Computed values

Crystal & Space group & Method & Result \\
\hline
CaAl2Si2-type Mg2BaAs2 & - & r2SCAN+rVV10 & mean onsite force constant of the barium atoms 70 N/m; mean onsite force constant of the magnesium atoms 81 N/m; mean onsite force constant of the arsenic atoms 102 N/m \\
Mn & P4132 & r²SCAN & mean onsite force constant of the manganese atoms 120 N/m \\